Calculated properties

formula & space group & case & functional & remark & ionization energy [eV] & measured \\
\hline
Ca4PbTe5 & I4/mmm & (100) surface, 9.0 Å film & r²SCAN+rVV10 & - & 4.71 & - \\
BiPO$_4$ & Cmcm, No. 63 & (100) face, 3.5 Å thick film & PBEsol+D3(BJ) & - & 7.26 & - \\
Ti$_2$FePtSb$_2$ & I$\bar{4}$2d, No. 122 & (110) face, 4.3 Å thick film & vdW-DF3-opt2 & - & 4.48 & - \\
BaCaZnP2 & Cmc21 & (100) surface, 4.2 Å film & optB88-vdW & - & 2.67 & - \\
TiRhAs & F$\bar{4}$3m, No. 216 & (110) face, 10.3 Å thick film & SCAN+rVV10 & - & 4.23 & - \\
Ti$_2$Te$_3$ & C2/m, No. 12 & (100) face, 6.0 Å thick film & HISS & - & 4.84 & - \\
CaYAuGe & F-43m & (110) surface, 5.0 Å film & PBEsol & - & 3.32 & - \\
Ge$_2$Si & P$\bar{3}$m1, No. 164 & (10$\bar{1}$0) face, d$_{slab}$ = 6.8 Å, hydrogen termination & PBEsol & - & 4.75 & - \\
RbSrCl2Br & P4/mbm & (100) surface, 3.8 Å film & MVS & - & 6.66 & - \\
Cs2Rb2HgBi2 & R-3m & (11-20) surface, 6.4 Å film & HSE06 & - & 2.38 & - \\
Lu2PbCl2 & R-3m & sheet, 2 layers & r²SCAN+D3(BJ) & - & 3.36 & - \\
WMoSSe$_3$ & P2$_1$/m, No. 11 & free-standing 2D crystal, 2-layer & LDA & - & 4.90 & - \\
AlN & P4$_2$/mnm, No. 136 & (110) face, 9.4 Å thick film & HLE17 & - & 6.73 & AlN (P63mc): ionisation energy = 9.5 eV (air-exposed epitaxial film, unchanged after sputter and anneal, synchrotron ARUPS) \\
ordered Mg$_{0.2}$Cd$_{0.8}$O & - & slab model of the (001) surface, slab thickness of about 9 Å & HSE06 & doubtful: this k-mesh is coarse for a metal & 5.50 & - \\
ScInSe2 & R3m & (11-20) surface, 3.8 Å film & r²SCAN & - & 5.67 & - \\
TlCdAsBr6 & P312 & (11-20) surface, 13.9 Å film & LDA & - & 7.02 & - \\